Simulation summary

According to r2SCAN, MgVB4 (space group P6/mmm, hexagonal) has a colour CIELAB (L*) of 70, a colour CIELAB (a*) of 2, a colour CIELAB (b*) of 2 and a colour CIELAB (C*) of 3. According to r2SCAN, ThGeSe (space group I4/mmm) has a colour CIELAB (L*) of 65, a colour CIELAB (a*) of -1, a colour CIELAB (b*) of -6 and a colour CIELAB (C*) of 6.